DFT results

1. Cu-doped Σ7 (321)[-111] symmetric tilt grain boundary in fcc Al, Al-site substitution at the loosest site, GB area per solute 1.19 nm²: r2SCAN (remark: this method missed its lab check) impurity segregation energy with respect to the substitutional position in bulk Al (negative = attractive) 0.22 eV
2. Mg at the coincidence interface of Al(111) with Ti-terminated TiN(111), one solute atom per 0.90 nm², matched at 13:12 surface cells, rotated by 16.1°, TiN strained by -1.7% and -1.7%: r2SCAN (remark: not checked against measurements; an idealized interface, with no sites tried inside the TiN) E_seg at the most favorable segregation site, relative to a substitutional site in bulk Al (negative if bound) -0.14 eV